First-principles data

HSE06 predicts that a neutral magnesium-site vacancy (15-fold site) in Cu$_{6}$Mg$_{6}$Ca (space group No. 191) (39-atom cell) has a DOS within ~0.4 eV of E$_{F}$ of 0.368 states/eV per atom.
r²SCAN gives Pb substituting for In in Zr6PdIn (space group Pm-3) (1 in 4) a DOS within ~0.4 eV of E$_{F}$ of 0.990 states/eV per atom.
HSE06 gives CuNbSe$_{2}$ (space group No. 186) a DOS within ~0.4 eV of E$_{F}$ of 0.033 states/eV per atom.
r²SCAN predicts that MgSc2Zr (space group P4/mmm) has a DOS within ~0.4 eV of E$_{F}$ of 1.008 states/eV per atom.
HISS predicts that Ni5GeSi (space group P4/mmm) has a DOS within ~0.4 eV of E$_{F}$ of 0.167 states/eV per atom.
BLYP gives a neutral germanium-site vacancy in Ag$_{4}$SrGe$_{2}$ (space group No. 10) (28-atom cell) a DOS within ~0.4 eV of E$_{F}$ of 0.349 states/eV per atom.
LDA predicts that Cr$_{7}$Ge (space group No. 123) (middle pair) has a DOS within ~0.4 eV of E$_{F}$ of 0.917 states/eV per atom, a total spin magnetic moment of the cell of 0.002 Bohr magnetons and a largest local magnetic moment (spin contribution) of 0.000 Bohr magnetons.
HSE06 gives lanthanum incorporated on the scandium sublattice in Rh$_{4}$Sc (space group No. 12) (1 in 6) a DOS within ~0.4 eV of E$_{F}$ of 0.685 states/eV per atom.
r²SCAN+rVV10 predicts that a neutral Te vacancy (site 3 of 3) in Mo2Re2S5Te3 (space group Pm) (48-atom cell) has a DOS within ~0.4 eV of E$_{F}$ of 0.363 states/eV per atom.
r²SCAN gives zinc incorporated on the platinum sublattice (5-fold site) in Ga$_{7}$Pt$_{4}$Sr$_{3}$ (space group No. 2) (1 in 8) a DOS within ~0.4 eV of E$_{F}$ of 0.403 states/eV per atom.
SOGGA11 gives rhenium incorporated on the molybdenum sublattice in MoVC (space group No. 156) (25% Re) a DOS within ~0.4 eV of E$_{F}$ of 0.531 states/eV per atom.
r²SCAN gives tantalum incorporated on the zirconium sublattice (7-fold site) in Zr$_{5}$Ge$_{4}$ (space group No. 193) (1 in 20) a DOS within ~0.4 eV of E$_{F}$ of 0.439 states/eV per atom.